Simulation summary

aminated monoclinic HfO2(001), with 3.8 bridging NH2 and 3.8 bridging OH per nm², band of the wag of NH2 bonded to two Hf (mixed with the twist of NH2 bonded to two Hf; 4 modes per cell), 1.1 nm² cell by DFT (PBEsol) (remark: such values missed their lab check in r2SCAN+rVV10) -> harmonic wavenumber (intensity-weighted mean) 682 cm-1
anatase titanium(IV) oxide, interstitial H paired with a N dopant on an O site, charge 0, Cs symmetry, local vibrational mode: the highest of 2, mainly a stretch of N-H by r2SCAN meta-GGA -> harmonic wavenumber 3366 cm-1, harmonic wavenumber (D in place of the defect's H) 2454 cm-1, harmonic wavenumber (¹⁵N in place of ¹⁴N at the defect's N) 3359 cm-1
corundum (aluminium oxide), interstitial H paired with a Zn dopant on an Al site, charge 0, C1 symmetry, local vibrational mode: the highest of 3, mainly a stretch of O-H by PBEsol at r2SCAN's lattice (remark: rough, as the stretch pulls hard on its neighbours) -> harmonic wavenumber 2914 cm-1
β-trisilicon tetranitride [P6_3/m], Hf dopant on a Si site paired with a B dopant on a Si site, charge -1, C1 but nearly Cs symmetry, local vibrational mode: the highest of 3, in a phonon gap by r2SCAN meta-GGA (remark: its lab check passed, but had no case like this) -> harmonic wavenumber 818 cm-1, harmonic wavenumber (¹⁰B in place of ¹¹B at the defect's B) 827 cm-1
GaN(0001), with OH on three in four of the top Ga atoms and H2O on the rest, band of the rock of OH2 bonded to Ga (3 modes per cell), 1.0 nm² cell by r2SCAN+rVV10 (remark: the slab has an unscreened polarization field) -> harmonic wavenumber (intensity-weighted mean) 1154 cm-1, harmonic wavenumber with D in place of H 834 cm-1
Si(100)-(2×1) surface made up of H–Si–Si–NH2 dimers with all NH2 groups on one side of the row, band of the symmetric N-H stretch of NH2 bonded to Si (4 modes per cell) at the reacting site before the step N-H* + HfCl4 → N-HfCl3* + HCl, slab model with a cell area of 1.2 nm² by DFT (PBEsol) -> harmonic wavenumber (intensity-weighted mean) 3390 cm-1
germanium, interstitial H paired with interstitial F, at the measured lattice, charge 0, C3v symmetry, local vibrational mode: the highest of 3, mainly a stretch of Ge-H by HSE06 hybrid DFT (remark: the structure may be metastable in r2SCAN; rough, as the stretch pulls hard on its neighbours) -> harmonic wavenumber (64-site cell, one k-point) 2106 cm-1
gaseous CHI⁺, doublet, cation of: iodomethylene by ωB97X-D3(BJ) -> harmonic wavenumber (mode 1 of 3 in ascending order) 744 cm-1, harmonic wavenumber (mode 2 of 3 in ascending order) 850 cm-1, harmonic wavenumber (mode 3 of 3 in ascending order) 3168 cm-1
bixbyite In2O3 [Ia-3], N on O's site next to a vacancy of In, charge +2, C1 symmetry, local vibrational mode: the highest of 3 found about its light atoms by HSE06 at r2SCAN's lattice (remark: its lab check passed, but had no case like this; the defect has a further local mode, which wasn't calculated) -> harmonic wavenumber 1417 cm-1
gaseous PO2H, name: hydridodioxophosphorus by ωB97X-D3(BJ) -> harmonic wavenumber (mode 1 of 6 in ascending order) 474 cm-1, harmonic wavenumber (mode 2 of 6 in ascending order) 643 cm-1, harmonic wavenumber (mode 3 of 6 in ascending order) 1018 cm-1, harmonic wavenumber (mode 4 of 6 in ascending order) 1193 cm-1, harmonic wavenumber (mode 5 of 6 in ascending order) 1513 cm-1, harmonic wavenumber (mode 6 of 6 in ascending order) 2521 cm-1
low quartz (silicon(IV) oxide), interstitial Li paired with a C dopant on an O site, charge 0, C1 symmetry, local vibrational mode: the 2nd highest of 2 found about its light atoms, in a phonon gap by RPBE at r2SCAN's lattice (remark: its lab check passed, but had no case like this; further local modes may be missing; may lie within the host's longitudinal optical band) -> harmonic wavenumber 889 cm-1
4H-carborundum [P6_3mc], interstitial H paired with a Cl dopant on a C site, 4H polytype, charge -1, C1 but nearly Cs symmetry, local vibrational mode: the highest of 3, mainly a stretch of Si-H by HSE06 at r2SCAN's lattice -> harmonic wavenumber 2202 cm-1
gaseous WO2Cl⁺, singlet, cation of: chlorodioxotungsten by ωB97X-D3(BJ) -> harmonic wavenumber (mode 1 of 6 in ascending order) 217 cm-1, harmonic wavenumber (mode 2 of 6 in ascending order) 223 cm-1, harmonic wavenumber (mode 3 of 6 in ascending order) 388 cm-1, harmonic wavenumber (mode 4 of 6 in ascending order) 488 cm-1, harmonic wavenumber (mode 5 of 6 in ascending order) 1078 cm-1, harmonic wavenumber (mode 6 of 6 in ascending order) 1134 cm-1
gaseous Rh(N2), name: (dinitrogen)rhodium by ωB97X-D3(BJ) -> harmonic wavenumber (mode 1 of 4 in ascending order) 235 cm-1, harmonic wavenumber (mode 2 of 4 in ascending order) 237 cm-1, harmonic wavenumber (mode 3 of 4 in ascending order) 396 cm-1, harmonic wavenumber (mode 4 of 4 in ascending order) 2379 cm-1
bare Ru(0001), band of the antisymmetric deformation of CH3 bonded to N (the lower in wavenumber of 2 such; 2 modes per cell) at the reacting site before the step NMe2* + H* → HNMe2 (earlier: HNMe2 dissociates at a bond to H), 1.0 nm² cell by DFT (PBEsol) (remark: such values missed their lab check in r2SCAN+rVV10) -> harmonic wavenumber (intensity-weighted mean) 1289 cm-1
gaseous ZrClBr, name: bromochlorozirconium by ωB97X-D3(BJ) -> harmonic wavenumber (mode 1 of 3 in ascending order) 42 cm-1, harmonic wavenumber (mode 2 of 3 in ascending order) 270 cm-1, harmonic wavenumber (mode 3 of 3 in ascending order) 397 cm-1
monoclinic ZrO2 [P21/c], Si on Zr's site, charge 0, C1 symmetry, local vibrational mode: the highest of 3, mainly a stretch of O-Si by PBEsol at r2SCAN's lattice (remark: its lab check passed, but had no case like this; the structure may be metastable in r2SCAN) -> harmonic wavenumber 872 cm-1
indium gallium zinc oxide [P2/m], O interstitial paired with an Al dopant on a Zn site, Ga and Zn ordered in rows, charge +1, C1 symmetry, local vibrational mode: the 3rd highest of 4 by r2SCAN meta-GGA (remark: its lab check passed, but had no case like this; may lie within the host's longitudinal optical band) -> harmonic wavenumber 718 cm-1, harmonic wavenumber (¹⁸O in place of ¹⁶O at the defect's O) 712 cm-1
gaseous SnFBr⁺, doublet, cation of: bromofluorotin by ωB97X-D3(BJ) -> harmonic wavenumber (mode 1 of 3 in ascending order) 109 cm-1, harmonic wavenumber (mode 2 of 3 in ascending order) 250 cm-1, harmonic wavenumber (mode 3 of 3 in ascending order) 679 cm-1
gaseous AlH2Cl⁻, doublet, anion of: chlorodihydridoaluminium by ωB97X-D3(BJ) -> harmonic wavenumber (mode 1 of 6 in ascending order) 390 cm-1, harmonic wavenumber (mode 2 of 6 in ascending order) 517 cm-1, harmonic wavenumber (mode 3 of 6 in ascending order) 618 cm-1, harmonic wavenumber (mode 4 of 6 in ascending order) 747 cm-1, harmonic wavenumber (mode 5 of 6 in ascending order) 1717 cm-1, harmonic wavenumber (mode 6 of 6 in ascending order) 1721 cm-1
gaseous CrO2F, name: fluorodioxochromium by ωB97X-D3(BJ) -> harmonic wavenumber (mode 1 of 6 in ascending order) 66 cm-1, harmonic wavenumber (mode 2 of 6 in ascending order) 244 cm-1, harmonic wavenumber (mode 3 of 6 in ascending order) 377 cm-1, harmonic wavenumber (mode 4 of 6 in ascending order) 744 cm-1, harmonic wavenumber (mode 5 of 6 in ascending order) 1092 cm-1, harmonic wavenumber (mode 6 of 6 in ascending order) 1108 cm-1
NH2/H-terminated AlN(10-10) (one NH2 on each surface Al, one H on each surface N), loss peak (mostly the antisymmetric N-H stretch of weakly hydrogen-bonded NH2 bonded to Al) in the infrared difference spectrum (after less before, reacting groups only, field normal to the surface, 20 cm-1 line width) of the step N-H* + MoO2Cl2 → N-MoO2Cl* + HCl, slab model with a cell area of 0.9 nm² by r2SCAN+rVV10 (remark: the product may have lower forms) -> harmonic wavenumber 3555 cm-1
gaseous HCOCl⁺, doublet, cation of: formyl chloride by ωB97X-D3(BJ) -> harmonic wavenumber (mode 1 of 6 in ascending order) 317 cm-1, harmonic wavenumber (mode 2 of 6 in ascending order) 863 cm-1, harmonic wavenumber (mode 3 of 6 in ascending order) 914 cm-1, harmonic wavenumber (mode 4 of 6 in ascending order) 1164 cm-1, harmonic wavenumber (mode 5 of 6 in ascending order) 1490 cm-1, harmonic wavenumber (mode 6 of 6 in ascending order) 2966 cm-1